DFT results

Hf2Pt (Fd-3m)
functional: PBEsol
bulk modulus B: 157 GPa

trigonal HfNi₃Zn₂ (P-3m1, No. 164)
functional: optPBE-vdW
N(E) within ~0.4 eV of E_F: 0.608 states/eV per atom

TaRuPtPd (Pmmm), neutral Pd vacancy, 32-atom cell, from the pure elements
functional: BEEF-vdW
remark: doubtful: it includes the strain energy of another functional's geometry
E_f: 2.0 eV

rhombohedral Mg₅Ta₃N₈ (R-3m, No. 166), neutral Mg-on-Ta antisite defect, 32-atom host supercell, chemical potentials taken from the elemental phases
functional: r²SCAN+rVV10
E_f: 2.5 eV

orthorhombic BaCaCdAs₂ (Cmc2₁, No. 36)
functional: BLYP
electron effective mass: 0.13 m_0

monoclinic Sc₅AsSe₅ (C2/m, No. 12)
functional: MACE-MPA-0 (machine-learned potential)
shear modulus (VRH average): 45.53 GPa
Young's modulus (Voigt–Reuss–Hill average): 109.9 GPa
Voigt-Reuss-Hill Poisson ratio ν_VRH: 0.207
longitudinal wave velocity of the polycrystalline aggregate: 5.091 km s⁻¹
transverse elastic wave velocity in the polycrystal: 3.095 km s⁻¹
Debye temperature from elastic constants: 363.0 K

tetragonal BaZnAl₃ (I4mm, No. 107), Ge-on-Al substitution (5-fold site), substituted fraction x = 1/15
functional: r²SCAN+SOC
N(E) within ~0.4 eV of E_F: 0.307 states/eV per atom

MgZrSb2 (P-3m1), (10-10) surface, 3.5 Å film
functional: MS-B86bl
N(E) within ~0.2 eV of E_F: 0.427 states/eV per atom

tetragonal TiNiGe (P4/nmm, No. 129), Hf-on-Ti substitution, substituted fraction x = 1/8
functional: r2SCAN
N(E) within ~0.4 eV of E_F: 0.530 states/eV per atom

In3Ga2AsSb4 (P1), Mg substituting for In (next to 1 As and 3 Sb), 1 in 9
functional: PBEsol
remark: doubtful
substitution energy: -0.1 eV

KHgS (C2/m), (001) surface, 14.2 Å film
functional: PET-OMAD-S (machine-learned potential)
E_surf: 0.2 J m-2

monoclinic MnAuO₃ (P2₁/m, No. 11), (100) slab, thickness t = 4.4 Å
functional: r2SCAN
remark: not the ground state
E_vac − E_VBM: 6.6 eV

rhombohedral MnIr₂Al₄ (R-3m, No. 166), (0001) slab, thickness t = 13.4 Å
functional: optB88-vdW
net magnetic moment μ: 0.4 μ_B/atom

TaNb3Ir2Al6 (P3m1)
functional: PET-OMat-S (machine-learned potential)
bulk modulus B: 164 GPa

orthorhombic PtPd₈Sn₂ (Immm, No. 71)
functional: PBEsol
ΔE_f: -0.3 eV per atom

Po3Se (Im-3m)
functional: PBEsol
volume: 32 Å³/atom

rhombohedral CaZn (R-3m, No. 166), (11-20) slab, thickness t = 10.9 Å
functional: HSEsol
N(E) within ~0.2 eV of E_F: 0.801 states/eV per atom

Ta4Mo3 (R-3m), (0001) surface, 19.6 Å film
functional: SevenNet-l3i5 (machine-learned potential)
E_surf: 2.6 J m-2

orthorhombic Cu₂GeSe₃ (Imm2, No. 44), Pb-on-Ge substitution, substituted fraction x = 1/5
functional: r2SCAN
N(E) within ~0.4 eV of E_F: 0.255 states/eV per atom

monoclinic ScIrO₄ (P2₁/c, No. 14), (001) slab, thickness t = 7.0 Å
functional: HISS
computed electronic band gap: 1.0 eV

SrAu8Ag3 (Cm), Zn substituting for Ag (next to 3 Ag, 12 Au and 1 Sr), 1 in 9
functional: HISS
N(E) within ~0.4 eV of E_F: 0.213 states/eV per atom

CuAg3Hg2Sn2S4Se4 (P1)
functional: r2SCAN
average bond length from Ag to its 4 closest atoms: 2.592 angstrom

wolframite-type ScTaO₄
functional: DD-RSH-CAM
computed maximum gap around the Fermi energy: 7.125 eV
computed electronic gap between occupied and empty levels: 7.125 eV

Rb2CaBr4 (C2/m), (110) surface, 8.2 Å film
functional: PBEsol
computed smallest valence-to-conduction band gap at the same k-point: 4.194 eV

Sn2CN2O (Pccn), Ge substituting for N, 1 in 16
functional: PBEsol
remark: doubtful: the moment doesn't fit the electron count, so bands are partly filled on this k-mesh
total spin magnetic moment of the cell: 0.889 Bohr magnetons
maximum atom-resolved spin moment: 0.069 Bohr magnetons

La2CuZnSi2 (P-6m2), neutral Si-on-Cu antisite, 24-atom cell, from the pure elements
functional: AM05
remark: doubtful: it includes the strain energy of another functional's geometry
E_f: -1.2 eV

tetragonal Ca₂AgGa₆Sn (P-4m2, No. 115), neutral Sn-on-Ca antisite defect, 30-atom host supercell, chemical potentials taken from the elemental phases
functional: PET-MAD-S 1.6 (machine-learned potential)
E_f: 2.9 eV

In5N2As2Sb (R3m), (11-20) surface, 4.0 Å film
functional: PBEsol
electron affinity: 3.8 eV

rhombohedral Cd₅Zn₃Se₂Te₆ (R3m, No. 160), neutral Cd-site vacancy (site 4 of 5), 48-atom simulation cell
functional: SCAN+rVV10
remark: doubtful: the moment doesn't fit the electron count, so bands are partly filled on this k-mesh
total spin magnetic moment of the cell: 0.792 Bohr magnetons
maximum atom-resolved spin moment: 0.109 Bohr magnetons

orthorhombic LuCoH₃ (Cmcm, No. 63), neutral Co-site vacancy, 30-atom host supercell, chemical potentials taken from the elemental phases
functional: PBEsol
E_f: 1.6 eV

rhombohedral Ba₄Sr₃CaTe₈ (R-3m, No. 166)
functional: PBEsol
electron effective mass: 0.35 m_0

monoclinic Ba₃Sr₃Sn₂PbGe₃ (C2, No. 5)
functional: AM05
N(E) within ~0.4 eV of E_F: 0.408 states/eV per atom